Computed values

Within r²SCAN+rVV10, CaInSb (space group I4/mmm) is found to have a mean Bader basin volume (Ca) of 15.2 Å³, a mean Bader basin volume (In) of 26.4 Å³ and a mean Bader basin volume (Sb) of 43.5 Å³.
Within r2SCAN meta-GGA, AgPt8Rh2 (space group C2/m) is found to have a volume of 15 Å³/atom.
Within r2SCAN meta-GGA, B6CrTi2 (space group P6/mmm) is found to have a permittivity at 633 nm (ε1) of 0.66 and a permittivity at 633 nm (ε2) of 20.
Within r²SCAN+rVV10, C10H10Cl2N2Pd (space group C2/c) is found to have a mean Bader basin volume (N) of 12.0 Å³, a mean Bader basin volume (H) of 6.2 Å³, a mean Bader basin volume (Pd) of 18.3 Å³, a mean Bader basin volume (C) of 10.7 Å³ and a mean Bader basin volume (Cl) of 31.6 Å³.
Within HSE06 hybrid DFT, C9H10N4O2 (space group P-1) is found to have a calculated band gap of 3.0 eV.
CoGaO4Rh (space group P4122) was studied in r²SCAN+U, where its electron mass (in the ab plane) equals 0.87 m_e and its electron mass (along c) equals 15 m_e.
AuPbPr (space group P63/mmc) was studied in r2SCAN meta-GGA, where its field gradient Vzz (Pb) equals -12.3 ×10²¹ V/m² and its field gradient's asymmetry (Pb) equals 0.00.
Within r²SCAN+U, Ce4O12Pu3 (space group P-1) is found to have a nearest neighbours (Pu–O) of 2.23 Å and a nearest neighbours (Ce–O) of 2.31 Å.
Within r2SCAN meta-GGA, Ca3Cu4O11Ra2Tl (space group Pmm2) is found to have a states at the Fermi level of 0.17 per eV per atom.
BaCl6Ru (space group C2/c) was studied in r²SCAN+rVV10 shifted to the HSE06 gap, where its refractive index at long wavelengths equals 2.05, its electronic permittivity equals 4.20, its refractive index at 589 nm equals 2.23, its birefringence at long wavelengths equals 0.144, its birefringence at 589 nm equals 0.188 and its onset of direct absorption at 1 per μm equals 2.01 eV.
Within r²SCAN+rVV10, CsS2Tm (space group P63/mmc) is found to have a quadrupole coupling size (S) of 0.543 MHz and a highest NQR line (S) of 0.271 MHz.
SmZnTl (space group P63/mmc) was studied in r2SCAN meta-GGA (remark: 4f levels left out), where its calculated band gap with spin-orbit coupling equals 0.00 eV.
Within r2SCAN meta-GGA, Cu5Pd2Pt2 (space group P-1) is found to have a unscreened plasma energy of free electrons of 4.84 eV, a least unscreened plasma energy over polarisations of 3.86 eV, a plasmonic quality −ε1/ε2 at 633 nm of 0.48, a sunlight absorbed by an opaque piece of 33 %, a daylight through a 10 nm film of 23 % and a width of hyperbolic range of 0.00 eV.
F6Li2Si (space group P321) was studied in HSE06 hybrid DFT, where its calculated least direct gap equals 11.03 eV and its calculated band gap with spin-orbit coupling equals 11.03 eV.
Within r²SCAN+rVV10, Dy2PmSe6Tl3 (space group C2/m) is found to have a nearest neighbours (Dy–Se) of 2.86 Å, a nearest neighbours (Pm–Se) of 2.93 Å and a nearest neighbours (Tl–Se) of 3.26 Å.
Within r2SCAN meta-GGA, TaCu5Zn4 (space group P4/mmm) is found to have an elastic constant (C11) of 179 GPa, an elastic constant (C12) of 131 GPa, an elastic constant (C13) of 135 GPa, an elastic constant (C33) of 157 GPa, an elastic constant (C44) of 107 GPa and an elastic constant (C66) of 76.8 GPa.